Crystal, Space group, Case, Method, Remark, Smallest-magnitude principal value of the ¹⁷O hyperfine tensor [MHz], ¹⁷O A-tensor eigenvalue of intermediate magnitude [MHz], ¹⁷O A-tensor eigenvalue of largest magnitude [MHz], Core-polarization contribution to the ¹⁷O isotropic hyperfine coupling constant [MHz]
alpha-quartz germanium(IV) oxide, -, "missing Ge atom neighboring a missing O atom (v_{Ge}–v_{O}), charge +1, spin 1/2, about C1 symmetry, nucleus: O with 1 O at 1.45 Å and 1 Ge at 1.81 Å, part of the defect, 2.82 Å from the atom with the most spin", DFT-HSE06, -, -4.80, -4.89, -13.5, 2.14
tetragonal rutile tin(IV) oxide, -, "substitutional Mo on the Sn site (Mo_{Sn}), charge +1, spin 1/2, about D2h symmetry, nucleus: O with 3 Sn at 2.05 to 2.08 Å, 3.8 Å from the atom with the most spin, mean of 4 alike", DFT-HSE06, -, -5.11, -5.34, -8.52, 0.74
hexagonal lanthanum sesquioxide, -, "substitutional N on the O site neighboring substitutional Si on the La site (N_{O}–Si_{La}), charge +3, spin 1/2, on the O site with 4 La at a mean 2.39 Å, about C1 symmetry, nucleus: O with 5 La at 2.41 to 2.99 Å, 3.13 Å from the atom with the most spin", DFT-HSE06, -, -2.04, -2.06, -14.0, 3.35
α-aluminum(III) oxide, R-3c, "substitutional Ta on the Al site (Ta_{Al}), charge 0, spin 1, about C3 symmetry, nucleus: O with 3 Al at 1.81 to 1.97 Å and 1 Ta at 2.05 Å, 2.05 Å from the atom with the most spin, mean of 3 alike", DFT-HSE06, -, 1.59, -2.61, 6.60, 2.17
monoclinic HfO2, P21/c, "Pb on Hf's site, charge -1, spin 1/2, about C1 symmetry, nucleus: O with 3 Hf at 2.12 to 2.21 Å and 1 Pb at 2.40 Å, 2.4 Å from the atom with the most spin", DFT-HSE06, this charge is never the stable one, -22.4, -22.5, -53.3, 8.16
hafnium zirconate, Pc, "substitutional Ga on the Hf site neighboring substitutional Ta on the Hf site (Ga_{Hf}–Ta_{Hf}), polar orthorhombic phase, Hf and Zr in alternate (001) planes, charge +1, spin 1/2, about C1 symmetry, nucleus: O with 2 Hf at 2.03 to 2.23 Å and 1 Zr at 2.15 Å, 2.61 Å from the atom with the most spin", DFT-HSE06, "a lower, rearranged state exists", -1.35, -1.65, -41.9, 11.3
alpha-quartz SiO2, P3221, "S on O's site next to a vacancy of Si, charge -1, spin 1/2, about C1 symmetry, nucleus: O with 2 Si at 1.60 to 1.83 Å, 2.77 Å from the atom with the most spin", DFT-HSE06, this charge is never the stable one, -2.43, -2.57, -8.67, 1.24
tetragonal zirconium(IV) silicate, I4_1/amd, "substitutional P on the Si site (P_{Si}), charge -2, spin 1/2, about C1 symmetry, nucleus: O with 1 Si at 1.66 Å and 2 Zr at 2.08 to 2.31 Å, 2.87 Å from the atom with the most spin", DFT-HSE06, this charge is never the stable one, -12.8, -13.0, -18.5, 1.04
beta-Ga2O3, C2/m, "Mn on Ga's site, charge -1, spin 5/2, on the Ga site with 6 O at a mean 2.00 Å, about Cs symmetry, nucleus: O with 3 Ga at 1.84 to 2.03 Å and 1 Mn at 2.25 Å, 2.25 Å from the atom with the most spin, mean of 3 alike", DFT-HSE06, -, -6.55, -6.59, -10.4, 0.58
HfSiO4, I41/amd, "N on O's site next to P on Si's site, charge -1, spin 1/2, about C1 symmetry, nucleus: O with 1 P at 1.55 Å and 2 Hf at 2.24 Å, 2.24 Å from the atom with the most spin", DFT-HSE06, this charge is never the stable one, 5.86, 8.76, 9.38, -0.04
baddeleyite (zirconium(IV) oxide), -, "substitutional Sr on the Zr site neighboring a missing O atom (Sr_{Zr}–v_{O}), charge -1, spin 1/2, on the O site with 3 Zr at a mean 2.09 Å, about C1 symmetry, nucleus: O with 4 Zr at 2.17 to 2.33 Å, 2.18 Å from the atom with the most spin", DFT-HSE06, -, -6.93, -7.15, -21.3, 2.58
cubic yttrium sesquioxide, Ia-3, "substitutional Si on the Y site neighboring a missing O atom (Si_{Y}–v_{O}), charge 0, spin 1/2, on the Y site with 6 O at a mean 2.28 Å, about C1 symmetry, nucleus: O with 3 Y at 2.17 to 2.20 Å, 3.36 Å from the atom with the most spin", DFT-HSE06, this charge is never the stable one, -4.92, -5.01, -9.78, 1.13